Calculated properties

amorphous indium gallium oxide with an atomic In:Ga ratio of 2:1, O atom (bonded to 1 In and 2 Ga; 2.58 Å from the defect) at an O vacancy holding one H (charge +1; as H on metal; the missing O was bonded to 2 In and 2 Ga; nearest metals In at 1.9 Å, Ga at 2.0 Å, In at 2.1 Å, Ga at 2.9 Å and Ga at 3.6 Å) by LAK on r²SCAN geometries (remark: such values missed their lab check; a learned potential made the glass; includes a lasting rearrangement of the glass) => nuclear quadrupole coupling constant C_Q of ¹⁷O 5.08 MHz
amorphous indium gallium oxide with an atomic In:Ga ratio of 1:2, O atom (bonded to 1 In and 3 Ga; 3.89 Å from the defect) at interstitial H (charge +1; as a hydroxyl; nearest metals Ga at 2.3 Å, Ga at 2.4 Å, In at 2.8 Å, Ga at 3.0 Å and Ga at 3.0 Å) by HSE06 on r²SCAN geometries (remark: such values missed their lab check; a learned potential made the glass) => nuclear quadrupole coupling constant C_Q of ¹⁷O -2.45 MHz
amorphous In-Ga-Zn-O (In:Ga:Zn = 1:3:6), O atom (bonded to 1 Ga and 3 Zn; 2.92 Å from the defect) at an O vacancy (charge 0; the missing O was bonded to 2 Ga and 1 Zn; nearest metals Ga at 1.5 Å, Ga at 1.6 Å, Zn at 2.4 Å, Ga at 3.3 Å and Zn at 3.5 Å) by LAK on r²SCAN geometries (remark: such values missed their lab check; a learned potential made the glass) => nuclear quadrupole coupling constant C_Q of ¹⁷O 2.56 MHz
amorphous In-Ga-Zn oxide (In:Ga:Zn = 4:1:1), O atom (bonded to 2 In and 2 Ga; 3.47 Å from the defect) at interstitial H (charge -1; as a hydroxyl; nearest metals In at 2.6 Å, In at 2.7 Å, In at 2.7 Å, In at 3.0 Å and In at 3.1 Å) by LAK on r²SCAN geometries (remark: such values missed their lab check; a learned potential made the glass; it may ionize in a larger cell; metals trap two of the electrons, and in HSE06 such forms are almost never as stable as charge +1) => nuclear quadrupole coupling constant C_Q of ¹⁷O 3.63 MHz
amorphous In-Ga-Zn-O (In:Ga:Zn = 2:3:1), O atom (bonded to 1 In, 1 Ga and 1 Zn; to 2 In, 1 Ga and 1 Zn without the defect; 3.61 Å from the defect) at interstitial H (charge -1; as a hydroxyl; nearest metals In at 2.6 Å, Ga at 2.8 Å, In at 2.9 Å, Ga at 3.0 Å and In at 3.1 Å) by LAK on r²SCAN geometries (remark: such values missed their lab check; a learned potential made the glass; metals trap two of the electrons, and in HSE06 such forms are almost never as stable as charge +1; includes a lasting rearrangement of the glass) => nuclear quadrupole coupling constant C_Q of ¹⁷O 4.17 MHz
amorphous In-Ga-Zn-O (In:Ga:Zn = 1:3:2), O atom (bonded to 2 In and 2 Zn at 1.95 to 2.14 Å), defect-free, melt-quenched sample 6 by r²SCAN (remark: such values missed their lab check; a learned potential made the glass) => nuclear quadrupole coupling constant C_Q of ¹⁷O 0.99 MHz, electric field gradient asymmetry parameter 0.62
amorphous indium zinc oxide with an atomic In:Zn ratio of 1:5, O atom (bonded to 1 In and 3 Zn; 3.72 Å from the defect) at interstitial H (charge +1; as a hydroxyl; nearest metals Zn at 2.4 Å, Zn at 2.4 Å, Zn at 2.5 Å, Zn at 2.8 Å and Zn at 2.8 Å) by r²SCAN (remark: such values missed their lab check; a learned potential made the glass) => nuclear quadrupole coupling constant C_Q of ¹⁷O -1.74 MHz, electric field gradient asymmetry parameter 0.67
amorphous gallium zinc oxide with an atomic Ga:Zn ratio of 1:1, O atom (bonded to 1 Ga and 2 Zn at 1.82 to 1.94 Å) (the lower in coupling of 2 such), defect-free, melt-quenched sample 5 by HSE06 on r²SCAN geometries (remark: such values missed their lab check; a learned potential made the glass) => nuclear quadrupole coupling constant C_Q of ¹⁷O 5.22 MHz
amorphous In-Ga-Zn-O (In:Ga:Zn = 5:1:6), O atom (bonded to 2 In, 1 Ga and 1 Zn; 3.08 Å from the defect) at an O vacancy holding one H (charge +1; as H on metal; the missing O was bonded to 2 In and 1 Ga; nearest metals Ga at 1.8 Å, In at 2.5 Å, In at 2.5 Å, Zn at 3.2 Å and In at 3.6 Å) by r²SCAN (remark: such values missed their lab check; a learned potential made the glass) => nuclear quadrupole coupling constant C_Q of ¹⁷O 3.42 MHz, electric field gradient asymmetry parameter 0.43
amorphous gallium zinc oxide with an atomic Ga:Zn ratio of 5:1, O atom (bonded to 3 Ga; 3.98 Å from the defect) at interstitial H (charge -1; as a hydroxyl; nearest metals Zn at 2.5 Å, Ga at 2.5 Å, Zn at 2.6 Å, Ga at 2.8 Å and Ga at 3.0 Å) by LAK on r²SCAN geometries (remark: such values missed their lab check; a learned potential made the glass; metals trap two of the electrons) => nuclear quadrupole coupling constant C_Q of ¹⁷O 5.05 MHz
amorphous In-Ga-Zn oxide (In:Ga:Zn = 1:4:1), O atom (bonded to 3 Ga; 3.35 Å from the defect) at interstitial H (charge -1; as H on metal; nearest metals Ga at 1.6 Å, Ga at 1.8 Å, Zn at 2.8 Å, Ga at 3.1 Å and In at 3.2 Å) by r²SCAN (remark: such values missed their lab check; a learned potential made the glass; usually not the lowest form at this charge) => nuclear quadrupole coupling constant C_Q of ¹⁷O 4.65 MHz, electric field gradient asymmetry parameter 0.30
amorphous indium gallium oxide with an atomic In:Ga ratio of 1:5, O atom (bonded to 3 Ga; 3.66 Å from the defect) at interstitial H (charge -1; as a hydroxyl; nearest metals Ga at 2.4 Å, Ga at 2.5 Å, In at 2.6 Å, Ga at 3.0 Å and Ga at 3.1 Å) by LAK on r²SCAN geometries (remark: such values missed their lab check; a learned potential made the glass; metals trap two of the electrons, and in HSE06 such forms are almost never as stable as charge +1) => nuclear quadrupole coupling constant C_Q of ¹⁷O 5.17 MHz
amorphous In-Ga-Zn-O (In:Ga:Zn = 2:1:3), O atom (bonded to 2 In, 1 Ga and 2 Zn; 3.34 Å from the defect) at an O vacancy (charge +2; the missing O was bonded to 2 In and 1 Zn; nearest metals In at 2.3 Å, In at 2.5 Å, Zn at 2.8 Å, Ga at 2.9 Å and Ga at 3.0 Å) by r²SCAN (remark: such values missed their lab check; a learned potential made the glass) => nuclear quadrupole coupling constant C_Q of ¹⁷O 3.48 MHz, electric field gradient asymmetry parameter 0.79
amorphous gallium zinc oxide with an atomic Ga:Zn ratio of 1:5, O atom (bonded to 4 Zn; 3.58 Å from the defect) at interstitial H (charge -1; as H on metal; nearest metals Zn at 1.6 Å, Zn at 1.7 Å, Zn at 2.5 Å, Zn at 3.0 Å and Ga at 3.0 Å) by r²SCAN (remark: such values missed their lab check; a learned potential made the glass; usually not the lowest form at this charge; includes a lasting rearrangement of the glass) => nuclear quadrupole coupling constant C_Q of ¹⁷O 2.93 MHz, electric field gradient asymmetry parameter 0.86
amorphous In-Ga-Zn oxide (In:Ga:Zn = 1:1:2), O atom (bonded to 2 Ga and 1 Zn; 3.55 Å from the defect) at an O vacancy holding two H (charge +2; as one H on metal and a hydroxyl; the missing O was bonded to 2 In and 2 Zn; nearest metals Zn at 1.9 Å, In at 2.2 Å, In at 2.5 Å, Zn at 2.6 Å and Ga at 3.3 Å) by HSE06 on r²SCAN geometries (remark: such values missed their lab check; a learned potential made the glass) => nuclear quadrupole coupling constant C_Q of ¹⁷O 4.88 MHz
amorphous In-Ga-Zn-O (In:Ga:Zn = 3:2:1), O atom (bonded to 2 In and 1 Ga; 3.30 Å from the defect) at an O vacancy holding one H (charge -1; as H on metal; the missing O was bonded to 2 In and 1 Ga; nearest metals Ga at 1.9 Å, In at 2.3 Å, In at 2.3 Å, In at 3.3 Å and In at 3.5 Å) by HSE06 on r²SCAN geometries (remark: such values missed their lab check; a learned potential made the glass; it may ionize in a larger cell; metals trap two of the electrons, and in HSE06 such forms are almost never as stable as charge +1) => nuclear quadrupole coupling constant C_Q of ¹⁷O -4.04 MHz
non-crystalline Ga$_2$O$_3$, O atom (bonded to 3 Ga at 1.86 to 1.93 Å) (the higher in coupling of 2 such), defect-free, melt-quenched sample 6 by r²SCAN (remark: such values missed their lab check; a learned potential made the glass) => nuclear quadrupole coupling constant C_Q of ¹⁷O 6.58 MHz, electric field gradient asymmetry parameter 0.19
amorphous In-Ga-Zn oxide (In:Ga:Zn = 10:1:1), O atom (bonded to 3 In; 2.97 Å from the defect) at interstitial H (charge -1; as H on metal; nearest metals In at 1.8 Å, Ga at 2.3 Å, In at 2.9 Å, In at 2.9 Å and In at 3.7 Å) by HSE06 on r²SCAN geometries (remark: such values missed their lab check; a learned potential made the glass; usually not the lowest form at this charge) => nuclear quadrupole coupling constant C_Q of ¹⁷O 4.72 MHz
amorphous indium zinc oxide with an atomic In:Zn ratio of 2:1, O atom (bonded to 3 In and 1 Zn; 3.61 Å from the defect) at an O vacancy holding two H (charge 0; as two H on metals; the missing O was bonded to 1 In and 2 Zn; nearest metals Zn at 2.0 Å, In at 2.1 Å, Zn at 2.3 Å, In at 3.4 Å and In at 3.4 Å) by r²SCAN (remark: such values missed their lab check; a learned potential made the glass; the sign means little, as η is near 1) => nuclear quadrupole coupling constant C_Q of ¹⁷O 0.40 MHz, electric field gradient asymmetry parameter 0.92
amorphous indium zinc oxide with an atomic In:Zn ratio of 1:1, O atom (bonded to 1 In and 2 Zn; 3.45 Å from the defect) at interstitial H (charge +1; as a hydroxyl; nearest metals In at 2.4 Å, Zn at 2.4 Å, In at 2.7 Å, Zn at 2.7 Å and In at 2.7 Å) by LAK on r²SCAN geometries (remark: such values missed their lab check; a learned potential made the glass) => nuclear quadrupole coupling constant C_Q of ¹⁷O -3.97 MHz
amorphous indium zinc oxide with an atomic In:Zn ratio of 1:2, O atom (bonded to 3 In at 2.07 to 2.19 Å), defect-free, melt-quenched sample 6 by r²SCAN (remark: such values missed their lab check; a learned potential made the glass) => nuclear quadrupole coupling constant C_Q of ¹⁷O 4.61 MHz, electric field gradient asymmetry parameter 0.32
amorphous Ga-Zn oxide (Ga:Zn = 2:1), O atom (bonded to 2 Ga and 2 Zn; 3.40 Å from the defect) at an O vacancy with one H 2.3 Å away (charge -1; as H on metal; the missing O was bonded to 2 Ga and 1 Zn; the metals nearest to the vacant site are Zn at 1.2 Å, Ga at 1.7 Å, Ga at 2.5 Å, Ga at 3.0 Å and Ga at 3.1 Å) by LAK on r²SCAN geometries (remark: such values missed their lab check; a learned potential made the glass; metals trap two of the electrons) => nuclear quadrupole coupling constant C_Q of ¹⁷O -2.83 MHz
amorphous InGaZnO4 of low density (4.75 g/cm³), O atom (bonded to 2 In and 1 Ga; 3.86 Å from the defect) at an O vacancy (charge +2; the missing O was bonded to 2 In and 1 Ga; nearest metals Ga at 2.1 Å, In at 2.3 Å, In at 3.2 Å, In at 3.2 Å and Zn at 4.0 Å) by LAK on r²SCAN geometries (remark: such values missed their lab check; a learned potential made the glass; includes a lasting rearrangement of the glass) => nuclear quadrupole coupling constant C_Q of ¹⁷O 3.51 MHz
amorphous indium zinc oxide with an atomic In:Zn ratio of 5:1, O atom (bonded to 3 In and 1 Zn; 3.08 Å from the defect) at an O vacancy holding two H (charge 0; as two H on metals; the missing O was bonded to 3 In; nearest metals In at 1.8 Å, In at 2.2 Å, In at 2.3 Å, In at 3.1 Å and In at 3.3 Å) by LAK on r²SCAN geometries (remark: such values missed their lab check; a learned potential made the glass; includes a lasting rearrangement of the glass) => nuclear quadrupole coupling constant C_Q of ¹⁷O 1.42 MHz